{"formula": "c-Si", "case": "substitutional copper, lowest formation energy configuration for each q", "xc": "r2SCAN", "remark": "the spin is unsure", "V_rel (q = 0) [Å^3]": -3.8, "lower bound over defect orientations of the formation energy change per unit tensile biaxial strain in the (001) plane, defect charge 0 [meV/%]": -29, "(dE_f/dε_∥)_max over orientations, (001) biaxial strain, tension positive, q = 0 [meV/%]": 145, "strain derivative of the defect formation energy for uniaxial stress along [110] (tensile strain positive), charge state 0, minimum over defect orientations [meV/%]": -14, "dE_f/dε for uniaxial stress ∥ [110] (ε > 0 in tension, q = 0, max. over orientations) [meV/%]": 68}
{"formula": "C", "sg": "Fd-3m", "case": "As on C's site next to interstitial H, in its lowest form at each charge", "xc": "DD-r2SCAN", "V_rel (q = 0) [Å^3]": 14.0, "dE_f/dε for biaxial strain in the (001) plane, tension positive, q = 0 [meV/%]": -733, "strain derivative of the defect formation energy for uniaxial stress along [110] (tensile strain positive), charge state 0, minimum over defect orientations [meV/%]": -414, "dE_f/dε for uniaxial stress ∥ [110] (ε > 0 in tension, q = 0, max. over orientations) [meV/%]": -312}
{"formula": "3C-SiC", "sg": "#216", "case": "carbon interstitial, lowest formation energy configuration for each q", "xc": "DD-r2SCAN", "remark": "the spin is unsure; not checked against measurements", "V_rel (q = 0) [Å^3]": 13.2, "lower bound over defect orientations of the formation energy change per unit tensile biaxial strain in the (001) plane, defect charge 0 [meV/%]": -339, "(dE_f/dε_∥)_max over orientations, (001) biaxial strain, tension positive, q = 0 [meV/%]": -101, "strain derivative of the defect formation energy for uniaxial stress along [110] (tensile strain positive), charge state 0, minimum over defect orientations [meV/%]": -180, "dE_f/dε for uniaxial stress ∥ [110] (ε > 0 in tension, q = 0, max. over orientations) [meV/%]": -53}
{"formula": "ZnGaInO4", "sg": "#10", "case": "hafnium replacing gallium, chemically ordered cations, lowest-energy relaxed structure in each charge state", "xc": "r2SCAN", "remark": "not checked against measurements", "relaxation volume (charge state +1, electron reservoir at the VBM) [Å^3]": 11.1, "relaxation volume for q = +1, E_F at the CBM [Å^3]": 14.2, "dE_f/dε_∥ ((001) biaxial strain, tension positive, charge state +1, E_F = E_VBM) [meV/%]": 36, "strain derivative of the defect formation energy under uniaxial tension along [100], charge state +1, Fermi level at the VBM [meV/%]": 13}
{"formula": "α-Al2O3", "sg": "R-3c", "case": "N on O's site next to interstitial H, in its lowest form at each charge", "xc": "r2SCAN", "remark": "the pair may not be bound; not checked against measurements", "relaxation volume (charge state -2, electron reservoir at the VBM) [Å^3]": 9.3, "relaxation volume for q = -2, E_F at the CBM [Å^3]": -6.6, "dE_f/dε_∥ ((001) biaxial strain, tension positive, charge state -2, E_F = E_VBM) [meV/%]": -562, "strain derivative of the defect formation energy for uniaxial stress along [100] (tensile strain positive), charge state -2, E_F at the VBM, minimum over defect orientations [meV/%]": -219, "formation energy change per unit tensile strain under [100] uniaxial stress, highest value over orientations, q = -2, E_F at the valence band maximum [meV/%]": -175}
{"formula": "monoclinic HfO2", "sg": "P21/c", "case": "Bi on Hf's site, in its lowest form at each charge", "xc": "r2SCAN", "remark": "not checked against measurements", "relaxation volume (charge state -1, electron reservoir at the VBM) [Å^3]": 12.6, "relaxation volume for q = -1, E_F at the CBM [Å^3]": 11.7, "dE_f/dε_∥ ((001) biaxial strain, tension positive, charge state -1, E_F = E_VBM) [meV/%]": -227, "strain derivative of the defect formation energy under uniaxial tension along [100], charge state -1, Fermi level at the VBM [meV/%]": -106}
{"formula": "MgO", "sg": "#225", "case": "complex formed by nickel replacing magnesium and a magnesium monovacancy, in the lowest-energy configuration along its migration path", "xc": "HSE06", "remark": "a rival form or path lies close; not checked against measurements", "relaxation volume (charge state -2, electron reservoir at the VBM) [Å^3]": 4.1, "relaxation volume for q = -2, E_F at the CBM [Å^3]": -16.5}
{"formula": "B2 AlRu", "case": "magnesium replacing ruthenium", "xc": "PBEsol", "remark": "not checked against measurements", "relaxation volume [Å^3]": 5.8, "slope of the defect formation energy versus biaxial strain in the (001) plane (tensile positive) [meV/%]": -83, "∂E_form/∂ε for [100] uniaxial loading with free lateral relaxation, tensile strain positive [meV/%]": -28}
{"formula": "MnP-type NiSi", "sg": "#62", "case": "complex formed by aluminum replacing nickel and a nickel monovacancy, in the lowest-energy configuration along its migration path", "xc": "PBEsol", "remark": "a rival form or path lies close; not checked against measurements", "relaxation volume [Å^3]": 1.7}
{"formula": "hexagonal La2O3", "case": "complex formed by iron replacing lanthanum and a lanthanum monovacancy, in the lowest-energy configuration along its migration path", "xc": "r2SCAN", "remark": "a rival form or path lies close; an unsure charge correction; not checked against measurements", "relaxation volume (charge state -3, electron reservoir at the VBM) [Å^3]": -1.7, "relaxation volume for q = -3, E_F at the CBM [Å^3]": -2.6}
{"formula": "NbAl3", "sg": "#139", "case": "copper replacing niobium, D0_22 structure", "xc": "r2SCAN", "defect relaxation volume (256-site supercell) [Å^3]": -2.5, "shortest defect–Al distance [Å]": 2.67, "Bader charge of the Cu defect atom [e]": -0.73}
{"formula": "wurtzite GaN", "case": "calcium replacing gallium, lowest formation energy configuration for each q", "xc": "HSEsol", "remark": "not checked against measurements", "relaxation volume (charge state +1, electron reservoir at the VBM) [Å^3]": 11.6, "relaxation volume for q = +1, E_F at the CBM [Å^3]": 17.4, "dE_f/dε_∥ ((001) biaxial strain, tension positive, charge state +1, E_F = E_VBM) [meV/%]": -280, "strain derivative of the defect formation energy for uniaxial stress along [100] (tensile strain positive), charge state +1, E_F at the VBM, minimum over defect orientations [meV/%]": -94, "formation energy change per unit tensile strain under [100] uniaxial stress, highest value over orientations, q = +1, E_F at the valence band maximum [meV/%]": -93}
{"formula": "cubic Y2O3", "sg": "Ia-3", "case": "vacancy of O, in its lowest form at each charge", "xc": "r2SCAN", "remark": "not checked against measurements", "V_rel (q = 0) [Å^3]": 1.5, "lower bound over defect orientations of the formation energy change per unit tensile biaxial strain in the (001) plane, defect charge 0 [meV/%]": -21, "(dE_f/dε_∥)_max over orientations, (001) biaxial strain, tension positive, q = 0 [meV/%]": -6, "strain derivative of the defect formation energy for uniaxial stress along [110] (tensile strain positive), charge state 0, minimum over defect orientations [meV/%]": -13, "dE_f/dε for uniaxial stress ∥ [110] (ε > 0 in tension, q = 0, max. over orientations) [meV/%]": 3}
{"formula": "β-Si3N4", "sg": "P63/m", "case": "O on N's site next to a vacancy of N, in the lowest form on its migration path", "xc": "HSE06", "remark": "a rival form or path lies close; the pair may not be bound; not checked against measurements", "relaxation volume (charge state +2, electron reservoir at the VBM) [Å^3]": -2.2, "relaxation volume for q = +2, E_F at the CBM [Å^3]": 2.2}
{"formula": "beta-Ga2O3", "sg": "#12", "case": "silicon replacing gallium, lowest formation energy configuration for each q", "xc": "HSE06", "remark": "not checked against measurements", "relaxation volume (charge state +1, electron reservoir at the VBM) [Å^3]": -4.5, "relaxation volume for q = +1, E_F at the CBM [Å^3]": 2.9, "dE_f/dε_∥ ((001) biaxial strain, tension positive, charge state +1, E_F = E_VBM) [meV/%]": 60, "strain derivative of the defect formation energy under uniaxial tension along [100], charge state +1, Fermi level at the VBM [meV/%]": 3}
{"formula": "W5Si3", "sg": "I4/mcm", "case": "Si on W's site, the 4b W site", "xc": "r2SCAN", "defect relaxation volume (192-site supercell) [Å^3]": -1.7, "shortest defect–Si distance [Å]": 2.39, "distance of the Si defect atom from the centre of its site [Å]": 0.58, "Bader charge of the Si defect atom [e]": -0.06}
{"formula": "baddeleyite (ZrO2)", "case": "complex formed by fluorine replacing oxygen and an oxygen monovacancy, lowest formation energy configuration for each q", "xc": "DD-r2SCAN", "remark": "not checked against measurements", "V_rel (q = 0) [Å^3]": 0.1}